Simulation summary

Crystal  Case  Theory  Remark  Result
H_i near the interfaces of the Hf$_{0.5}$Zr$_{0.5}$O$_2$/SiO$_2$/Si(001) stack  amorphous SiO$_2$ side, 1.3 Å from Si/SiO$_2$ interface 1 at the upper Si(001) face, +1 charge state bonded to 1 Si, -1 state to 1 Si  DFT-HSE06  one site in one model; its depth differs with its charge  total spin magnetization in charge state -1 0.00 μB; length of the shortest bond formed by the H atom, with Si, charge state -1 1.446 Å; partial charge of the hydrogen atom from intrinsic atomic orbitals, charge state -1 -0.16 e
C on O's site with added F near the interface of amorphous SiO2 on amorphous InGaZnO4 (model 2)  1.9 Å into the amorphous InGaZnO4 from interface 1  DFT-HSE06  one site in one model; its depth differs with its charge  total spin magnetization in charge state +2 1 μB; maximum Hirshfeld spin moment on a single atom (C), charge state +2 0.34 μB
substitutional N at the C site near the interface between SiO$_2$ and the polar faces of 4H-SiC  6.4 Å from the SiO$_2$/4H-SiC(0001) interface (Si face, interface 1), on the SiC side, site bonded to 4 Si  DFT-HSE06  one site in one model  total spin magnetization in charge state +1 0.00 μB; length of the shortest bond formed by the N atom, with Si, charge state +1 1.900 Å; partial charge of the nitrogen atom from intrinsic atomic orbitals, charge state +1 -0.91 e
interstitial O near the interface of SiO2 on Si0.75Ge0.25(001) strained to Si  0.8 Å into the Si0.75Ge0.25 from interface 2, bonded to 2 Si at charge 0, bonded to 2 Si at charge -2  DFT-HSE06  one site in one model; its rebonding leaves an atom further out short of a bond  total spin magnetization in charge state -2 0.00 μB; length of the shortest bond formed by the O atom, with Si, charge state -2 1.672 Å; partial charge of the oxygen atom from intrinsic atomic orbitals, charge state -2 -0.95 e
interstitial oxygen close to the interface of m-ZrO$_2$(001) with amorphous SiO$_2$  2.4 Å into the monoclinic ZrO2 from interface 1, bonded to 1 O at charge +2, bonded to 1 Si + 1 Zr at charge -2  DFT-HSE06  one site in one model; the defect moves or rebonds away from this site  total spin magnetization in charge state -2 0.00 μB; length of the shortest bond formed by the O atom, with Si, charge state -2 1.578 Å; partial charge of the oxygen atom from intrinsic atomic orbitals, charge state -2 -0.88 e
an As vacancy with added H near the interface of Al2O3 on Ga-terminated GaAs(001)  1.7 Å into the GaAs from interface 1, the upper cation-terminated (001) face of GaAs against Al2O3  DFT-HSE06  one site in one model; the passivant doesn't stay bonded at the defect; its depth differs with its charge  total spin magnetization in charge state +2 0.00 μB; length of the shortest bond formed by the H atom, with O, charge state +2 0.969 Å; partial charge of the hydrogen atom from intrinsic atomic orbitals, charge state +2 0.41 e
one C atom on free-standing monolayer h-BN with a four-atom hole (one B and its three neighbours)  where it lands  RPBE-D3(0) on r²SCAN+rVV10 geometries  bonds of the sheet break open  total magnetic moment 2 μB
As_Ga near the Al$_2$O$_3$/cation-terminated In$_{0.5}$Ga$_{0.5}$As(001) interface  interface 1, upper (001) surface of In$_{0.5}$Ga$_{0.5}$As, cation-terminated, adjoining Al$_2$O$_3$: site 0.6 Å within In$_{0.5}$Ga$_{0.5}$As, bonded to 2 As + 2 O  DFT-HSE06  one site in one model  total spin magnetization in charge state -2 0.00 μB; length of the shortest bond formed by the As atom, with O, charge state -2 1.892 Å; partial charge of the arsenic atom from intrinsic atomic orbitals, charge state -2 0.26 e
one C atom + pristine 1L-WS$_2$ (1H phase, no substrate)  at its landing site  HSE06-D3(BJ) on r²SCAN+rVV10 geometries  -  total magnetic moment 2 μB; calculated electronic bandgap at the Gamma point (periodic sheet, 81 atoms) 2.12 eV
HfO$_2$/GaAs(110) interface with a nearby oxygen vacancy  located 5.4 Å into the amorphous HfO$_2$ film from interface 1, the upper (110) GaAs surface, bonded to 3 Hf atoms  DFT-HSE06  one site in one model  total spin magnetization in charge state 0 0.00 μB; minimum Hf–Hf distance across the vacancy (q = 0) 3.19 Å
Si dangling bond (backed by two N and one O) with added S near the interface of SiO2 on Si3N4  at a depth of 0.7 Å in amorphous Si$_3$N$_4$ from interface 2  DFT-HSE06  one site in one model; the passivant also bonds to other atoms  total spin magnetization in charge state +1 0.00 μB; length of the shortest bond formed by the S atom, with O, charge state +1 1.844 Å; partial charge of the sulfur atom from intrinsic atomic orbitals, charge state +1 0.11 e
W on Ga's site near the interface of amorphous Al2O3 on amorphous InGa3Zn2O8  0.6 Å into the amorphous InGa3Zn2O8 from interface 1, at a site bonded to 4 O  DFT-HSE06  one site in one model  total spin magnetization in charge state +1 0.00 μB; length of the shortest bond formed by the W atom, with O, charge state +1 1.719 Å; partial charge of the tungsten atom from intrinsic atomic orbitals, charge state +1 1.40 e
one N atom interacting with a free-standing 1H-WS$_2$ monolayer containing one V_S on its top face  landing position, incidence from above  RPBE-D3(0) on r²SCAN+rVV10 geometries  -  total magnetic moment 1 μB
In_Hf defect near the interface between amorphous HfO$_2$ and the amorphous InGa$_3$Zn$_2$O$_8$ beneath it  z = 1.4 Å into a-HfO$_2$ (z = 0 at interface 2), bonding neighbors: 6 O  DFT-HSE06  one site in one model  total spin magnetization in charge state +1 0.00 μB; length of the shortest bond formed by the In atom, with O, charge state +1 2.091 Å; partial charge of the indium atom from intrinsic atomic orbitals, charge state +1 1.18 e
adatom of Al on free-standing puckered monolayer GeS  -  DFT-HSE06  the same atoms are lower as another defect; such sites, shapes and spins missed their lab check  total spin moment, charge state -1 0.0 μB; separation between the Al atom and its closest neighbour, S, for q = -1 2.42 Å; out-of-plane height of Al above the monolayer's outer atomic plane in the -1 charge state 1.44 Å; net atomic charge of Al from Bader analysis, charge state -1 0.97 e
B on Si's site with added H near the SiO$_2$/Si(001) interface, model 3  z = 1.8 Å into Si, with z = 0 at interface 1  DFT-HSE06  one site in one model; the passivant doesn't stay bonded at the defect; its depth differs with its charge  total spin magnetization in charge state -1 1 μB; maximum Hirshfeld spin moment on a single atom (B), charge state -1 0.41 μB
C_O + H near the interface of amorphous HfO$_2$ on amorphous InGaZn$_4$O$_7$  at a depth of 3.7 Å in amorphous InGaZn$_4$O$_7$ from interface 1  DFT-HSE06  one site in one model; the passivant doesn't stay bonded at the defect  total spin magnetization in charge state +7 0.00 μB
one P atom on a free-standing trigonal-prismatic (1H) MoS$_2$ monolayer with one upper-plane S atom exchanged for O  landing position, incidence from above  r²SCAN+rVV10  bonds of the sheet break open  total magnetic moment 1 μB
O vacancy with added N near the interface of orthorhombic Hf$_{0.5}$Zr$_{0.5}$O$_2$(100) on amorphous SiO$_2$  at a depth of 0.3 Å in orthorhombic Hf$_{0.5}$Zr$_{0.5}$O$_2$, measured from interface 1  DFT-HSE06  one site in one model; the passivant doesn't stay bonded at the defect; its depth differs with its charge  total spin magnetization in charge state +5 0.00 μB; length of the shortest bond formed by the N atom, with O, charge state +5 1.202 Å; partial charge of the nitrogen atom from intrinsic atomic orbitals, charge state +5 0.33 e
interstitial O in the near-interface region of the Al$_2$O$_3$/Al$_{0.25}$Ga$_{0.75}$N(0001) system  3.8 Å into a-Al$_2$O$_3$, interface 1 = Ga-face (0001) Al$_{0.25}$Ga$_{0.75}$N in contact with Al$_2$O$_3$, 2 Al + 1 O bonding in the 0 charge state, 3 Al bonding in the -2 charge state  DFT-HSE06  one site in one model  total spin magnetization in charge state -1 1 μB; length of the shortest bond formed by the O atom, with Al, charge state -1 1.845 Å; partial charge of the oxygen atom from intrinsic atomic orbitals, charge state -1 -0.71 e; maximum Hirshfeld spin moment on a single atom (O), charge state -1 0.48 μB
one Br atom on free-standing graphene with a divacancy  at the transition state for passing through  r²SCAN+rVV10  bonds of the sheet break open  total magnetic moment 1 μB
vacant N site with H introduced at the defect near the boundary between Si$_2$N$_2$O and (001)-oriented Si  z = 0.2 Å into Si, with z = 0 at interface 1  DFT-HSE06  one site in one model; the defect moves or rebonds away from this site  total spin magnetization in charge state 0 0.00 μB; length of the shortest bond formed by the H atom, with Si, charge state 0 1.480 Å; partial charge of the hydrogen atom from intrinsic atomic orbitals, charge state 0 -0.12 e
one O atom on free-standing graphene with a single C vacancy whose 3 rim atoms are replaced by N  at the transition state for permeation  HSE06-D3(BJ) on r²SCAN+rVV10 geometries  bonds of the sheet break open  total magnetic moment 1 μB
Ga_Si substitutional defect near the Si$_3$N$_4$/GaN interface, polar-face model  5.0 Å into the amorphous Si3N4 from interface 2, the N face, (000-1), of GaN against Si3N4, at a site bonded to 4 N  DFT-HSE06  one site in one model  total spin magnetization in charge state +1 0.00 μB; length of the shortest bond formed by the Ga atom, with N, charge state +1 1.868 Å; partial charge of the gallium atom from intrinsic atomic orbitals, charge state +1 0.90 e